[PBEsol on HSE06 geometries] Si, pair made of Ge at a substitutional site and a native Si interstitial, charge +1, spin 1/2, about Cs symmetry, nucleus: Si with 4 Si at 2.35 to 2.46 Å and 1 Ge at 2.43 Å, 2.42 Å from the atom with the most spin (remark: this charge is never the stable one): atomic spin population (Voronoi partitioning) = 0.033 electrons
[DD-PBE0 on HSE06 geometries] alpha-quartz SiO2 (P3221), interstitial Ir, charge +1, spin 1, about C2 symmetry, nucleus: Si with 4 O at 1.59 to 1.67 Å, 2.87 Å from the atom with the most spin, mean of 2 alike: atomic spin population (Voronoi partitioning) = -0.001 electrons
[DD-PBE0 on HSE06 geometries] monoclinic HfO2, Fe at an interstitial site, charge +1, spin 3/2, about Ci symmetry, nucleus: Fe with 4 O at 2.01 to 2.04 Å and 2 Hf at 2.48 Å, part of the defect and with the most spin: atomic spin population (Voronoi partitioning) = 2.919 electrons
[HSE06 hybrid DFT] beta-Si3N4 (P63/m), interstitial C, charge -1, spin 1/2, about Cs symmetry, nucleus: Si with 4 N at 1.73 to 1.74 Å, 4.8 Å from the atom with the most spin, mean of 2 alike: atomic spin population (Voronoi partitioning) = 0.001 electrons
[r2SCAN on HSE06 geometries] 4H-SiC (P63mc), vacancy of C, 4H polytype, charge -1, spin 1/2, on the quasi-cubic site of C, about Cs symmetry, nucleus: Si with 3 C at 1.95 to 2.07 Å and 1 Si at 2.55 Å, 2.77 Å from the atom with the most spin: atomic spin population (Voronoi partitioning) = 0.107 electrons
[HSE06 hybrid DFT] sinoite (Si2N2O), oxygen–silicon divacancy, charge -1, spin 1/2, about C1 symmetry, nucleus: Si with 1 O at 1.63 Å and 3 N at 1.69 to 1.76 Å, 1.69 Å from the atom with the most spin: atomic spin population (Voronoi partitioning) = 0.007 electrons, PAW-sphere s spin population of the atom = -0.004 electrons, p contribution to the site's PAW-sphere spin magnetisation = -0.005 electrons, integrated d spin density inside the atomic PAW sphere = 0.010 electrons